1. bare hexagonal La2O3(0001), surface O atom (bonded to 4 La; 0.8 Å below the adsorbate-free surface's top heavy atom; one of 3 alike) beside the adsorbed product of the step HfCl4 → HfCl3* + Cl*, coverage 0.83 per nm²: r²SCAN+rVV10 (remark: the product may have lower forms) shortest bond length O-La 2.30 Å, longest bond length O-La 2.68 Å